Computed values

intermetallic V5Pd (Cmmm), at 3 gigapascals | PBEsol | average volume per atom 13.0 Å^3/atom
ordered CsCaSb0.5As0.5 (P4mm) | HSE06 | calculated energy band gap 2.19 eV
intermetallic Ti3Pd5 (P4/mmm), -1.5% equibiaxial strain in (001) | r2SCAN | (001) out-of-plane strain 1.696 %
MgSn4Se5 (R-3m) | PET-OMat-S (machine-learned potential) | bulk elastic modulus 49 GPa
intermetallic AuCu4 (I4/m) | PBEsol | second-order elastic constant C33 201.6 GPa | second-order elastic constant C44 75.83 GPa | VRH Poisson's ratio 0.370 | longitudinal wave velocity of the polycrystalline aggregate 4.431 km s⁻¹ | transverse wave speed cT in a polycrystalline solid 2.014 km s⁻¹ | Debye temperature (elastic) 291.0 K
calcium lanthanum palladium antimonide (CaLaPd2Sb2) (P-3m1) | PET-OMat-S (machine-learned potential) | lowest optical-branch frequency at the BZ center (negative for an imaginary mode) 39.18 cm⁻¹
Al2AgLiTe2Se2 (C2) | BEEF-vdW | effective mass of electrons 0.19 mₑ
ordered SnTeSe0.5S0.5 (Pm) | AM05 | N(E) within ~0.2 eV of EF 0.341 states/eV per atom